clean MgO(100) surface, etch step PF3(g) → F (on 2 Mg) + PF2 (on 2 Mg and 1 O), with the surface's Mg-O parted (PF3 breaking its P-F bond), in-plane cell area of 1.41 nm² by RPBE//r2SCAN+rVV10 (remark: not checked against measurements; the path starts from an adduct; the product is barely a minimum; the saddle covers only a later part of the step; the saddle covers only part of the step; the saddle may be that of another motion) -> reverse barrier 0.01 eV
clean In0.5Ga0.5As(110) surface, etch step *InF + HF(g) → *InF-F + H (on 1 As) (HF splitting its H-F bond; once the site has reacted with 1 HF), in-plane cell area of 1.46 nm² by HSE06-D3(BJ)//r2SCAN+rVV10 (remark: not checked against measurements; a higher saddle may lie on the way; other bonds change too; the alloy is an ordered stand-in; the product isn't quite the equation's; the saddle covers only a later part of the step; the saddle covers only part of the step) -> reverse barrier 0.51 eV